HSE06 run on CaSc₂TiO₆ [R3], (112̄0)-oriented surface, terminated by 2 O, with O beneath, from the bulk band edges finished: electron affinity = 1.95 eV
r2SCAN run on BaZrN₂ [P4/nmm], (100)-oriented surface, BaZrN₂-terminated, with BaZrN₂ beneath, from the bulk band edges finished: electron affinity = 1.43 eV